DFT results

We ran r²SCAN on Mg26SiSe27 (space group Fm-3m) and found that its shear modulus G is 46 GPa and its Young's modulus E is 112 GPa.

We ran r2SCAN+U on SrV4O8 (space group C2/m) and found that its calculated VBM–CBM gap is 0.5 eV.